Crystal, Space group, Case, Theory, Remark, E_f [eV/atom]
monoclinic Sr₂MgBr₆, C2/m, -, PET-MAD-S 1.6+D3(BJ) (machine-learned potential), -, -2.35
trigonal TaTi₂Se₄Te₂, P3m1, -, r2SCAN+D3(BJ), -, -0.88
rhombohedral Eu₃Bi₂, R3̄c, -, DFT (PBEsol), -, -0.74
trigonal HfTiAsSb, P3m1, "P3m1-type order, 12% pairs of dissimilar atoms", r2SCAN-L, doubtful: it includes the strain energy of another functional's geometry, -0.72
MgNb2S4, Pnnm, -, HSE06 hybrid DFT, -, -1.42
orthorhombic MnAuNiAl, Pmmm, -, DFT-LDA, not the ground state, -0.19
trigonal ScTiHfN, P3̄m1, -, TPSS, doubtful: it includes the strain energy of another functional's geometry, -0.93
Mg2Y2Pt3, R-3m, -, PET-OMat-S (machine-learned potential), -, -0.97
Hf3Cr2In3, Immm, spins ferromagnetic, DFT (PBEsol), -, 0.05
orthorhombic LiVPO, Pmma, -, DFT (PBEsol), -, -1.39
monoclinic Co₄Ni₃Pd, P2/m, -, MACE-MPA-0 (machine-learned potential), -, 0.05
SrGeBr6, Fm-3m, -, SCAN, -, -1.13
monoclinic Mg₂CdPbSeTe₃, Pm, -, rSCAN, doubtful: it includes the strain energy of another functional's geometry, -0.78
orthorhombic Ca₂ZnTe₃, Immm, -, HSE06 hybrid DFT, doubtful: it includes the strain energy of another functional's geometry, -1.23
tetragonal Sr₄ZnCdGe₄O₂S₁₂, P4̄, -, r2SCAN+rVV10, -, -1.50
orthorhombic InAlSbAs, Pmm2, -, PET-OMat-S (machine-learned potential), -, -0.21
HfGeO4, Cmmm, -, RPA@r2SCAN, -, -2.73
monoclinic PbGeBr₄, P2/m, -, DFT-LDA, -, -1.02
trigonal Pb₄Zn₂Se₅Te, P3m1, -, DFT (PBEsol), -, -0.36
tetragonal TiRuNi₂Ge₂, P4mm, -, HSE06 hybrid DFT, -, -0.37
monoclinic RuTaO₄, P2/c, -, r2SCAN meta-GGA, -, -2.15
hexagonal EuCuAs, P6̄2m, -, SevenNet-0 (machine-learned potential), -, -0.73
orthorhombic SrPdNiZn₅, Imm2, -, DFT (PBEsol), -, -0.25
monoclinic K₄ThO₄, C2/m, -, r2SCAN meta-GGA, -, -2.24
tetragonal Zr₄N₂O₅, I4cm, -, DFT (PBEsol), -, -2.94
rhombohedral ZnTiBr₆, R3̄, -, DFT-LDA, doubtful: it includes the strain energy of another functional's geometry, -1.28
tetragonal AgCu₂I₄, P4̄2m, -, r2SCAN meta-GGA, -, -0.38
trigonal Hg₂ZnSeTe₂, P3m1, -, r2SCAN+D3(BJ), -, -0.30
Mg4Zr4NiPd7, Cm, -, r2SCAN meta-GGA, -, -0.61
monoclinic Mn₂MoSeTe₅, Cm, -, r2SCAN+rVV10, doubtful, -0.28
orthorhombic TaWCo₃Ni₃, Amm2, -, DFT (PBEsol), -, -0.24
orthorhombic LaIrIn₂, Cmcm, -, optB86b-vdW, doubtful: it includes the strain energy of another functional's geometry, -0.51